Computed values

At the r²SCAN level, a substitutional Ti impurity at the Mo site (Ti_Mo) in MoV₃ (Fm-3m) (1 out of 8) shows an a of 6.046 Å, an average of the 8 shortest interatomic distances from the doping site of 2.647 Å and a change in average atomic volume of 0.321 %.
At the r²SCAN level, GaV₅Ge₂ (I4/mcm) shows an a of 9.549 Å, a lattice constant c of 4.785 Å, a density of 7.151 g/cm^3, a mean nearest-neighbour distance of 2.483 Å and a shortest interatomic distance d_min of 2.392 Å.
At the GGA-PBEsol level, a (010) slab of SnCuAgTe₃ (P2₁/m) (8.6 Å thick) shows a work function φ of 4.82 eV.
In experiments on ZnSe (P63mc), the band gap is 2.83 eV (wurtzite). According to RS-DDH, wurtzite zinc(II) selenide has a theoretical largest energy gap near the Fermi level of 2.429 eV and a theoretical HOMO-LUMO gap of 2.429 eV.